First-principles data

magnesium selenide MgSe in R-3m by r²SCAN+SOC => valence spin splitting 0.00 meV, valence spin splitting coefficient α 0.00 eV Å, conduction spin splitting 0.00 meV, conduction spin splitting coefficient α 0.00 eV Å
sodium yttrium plutonium selenide Na3YPu2Se6 in C2/m by r²SCAN+rVV10 => magnetisation 0.37 T
VHBr4 in C2/c by r²SCAN+U+rVV10 => hole mass (along [10−1]) 0.99 m_e, hole mass (at 5° from [101]) 3.7 m_e
AgXeF9 in I4/m by r²SCAN+rVV10 => electron mass (in the ab plane) 14 m_e